Compound  Space group  Case  Method  Remark  net magnetization [μ_B/atom]
MnCuGa  -  (11-20) film, approximately 8 Å thick, with Ag on the outermost Cu sites  DFT-r2SCAN  -  1.24
Cs2NaTiCl6  Fm-3m  -  DFT (LDA)  -  0.10
Fe8N  I4/mmm  (101) surface, 4.1 Å film  DFT-r2SCAN  -  2.60
Sr<sub>2</sub>RhCuO<sub>6</sub>  -  (100) film, approximately 10 Å thick, with S on the outermost O sites  DFT-r2SCAN  -  0.18
Mn<sub>2</sub>Fe<sub>2</sub>Co  Fmmm  -  SOGGA  -  1.61
ordered Mn<sub>2</sub>Ga<sub>0.5</sub>Al<sub>2.5</sub>  C2/m  -  optPBE-vdW  -  0.88
PtNi2Cu3  P3m1  -  DFT-HSE06  -  0.35
Ru<sub>2</sub>Co  P-3m1  -  HISS  -  1.09
Mn<sub>2</sub>Co<sub>3</sub>Al  Cmmm  -  DFT (LDA)  -  1.34
Cs<sub>2</sub>NaTiF<sub>6</sub>  Fm-3m  (1 1 0)-oriented surface, 12.3-Å-thick slab  HISS  -  0.10
MoCr  -  (110) film, approximately 10 Å thick, with Fe on the outermost Cr sites  v2-sregTM  doubtful  0.23
La<sub>2</sub>ZnCrO<sub>6</sub>  R-3  -  DFT-HSE06  -  0.20
Co<sub>5</sub>Pt<sub>2</sub>  C2/m  (0 0 1)-oriented surface, 11.4-Å-thick slab  N12  -  1.33
NiC<sub>2</sub>N<sub>2</sub>S<sub>2</sub>  C2/m  -  LDA+U  -  0.29
Fe<sub>6</sub>GaGe  Fm-3m  -  LDA (VWN)  -  1.66
WV<sub>3</sub>Se<sub>8</sub>  Cm  -  HSE06+D3(BJ)  -  0.25
Ti3Co2Cu  P4/mmm  -  DFT (LDA)  -  0.00
Y<sub>2</sub>CoZn  P4/mmm  (1 1 0)-oriented surface, 4.8-Å-thick slab  DFT-HSE06  -  0.25
MnFe<sub>2</sub>Ge  Fm-3m  (1 1 0)-oriented surface, 7.9-Å-thick slab  DFT-r2SCAN  -  1.83
UAs2  Pnma  -  DFT-PBEsol  -  0.65
Sc3Ru2Ir  -  (10-10) film, about 8 Å thick ({211} on the underlying cubic axes), with Co for the outermost Ir  DFT-HSE06  -  0.12
Sm<sub>2</sub>CrMoO<sub>8</sub>  I-4m2  -  DFT-HSE06  -  1.00
Fe2Pt2Ni5  C2/m  (001) surface, 12.5 Å film  DFT-HSE06  -  1.29
Fe<sub>3</sub>Ga  I4/mmm  -  DFT-r2SCAN  doubtful: it relaxed to a cell whose proportions differ from the given one's by over 8%  1.88
RuCo5Cu2  Immm  -  DFT-r2SCAN  -  1.35
CaCo<sub>4</sub>In<sub>6</sub>  I-42m  (0 0 1)-oriented surface, 14.3-Å-thick slab  DFT-HSE06  -  0.70
TaMoSi  -  (010) film, film thickness ca. 12 Å, Miller indices {100} in the underlying tetragonal lattice, V substitution at the outermost Ta positions  DFT-PBEsol  -  0.11
WCo  R-3m  -  DFT-HSE06  -  0.95
V<sub>5</sub>Se<sub>2</sub>S<sub>2</sub>  C2/m  (0 0 1)-oriented surface, 6.4-Å-thick slab  DFT-PBEsol  -  0.24
In<sub>2</sub>TiFCl<sub>4</sub>  P4/mmm  -  DFT-PBEsol  -  0.12
Y<sub>2</sub>CoAl  P4/mmm  (1 1 0)-oriented surface, 7.2-Å-thick slab  DFT-HSE06  -  0.20
Y<sub>3</sub>MnAl<sub>3</sub>Si<sub>2</sub>  P-62m  -  DFT-HSE06  not the ground state  0.35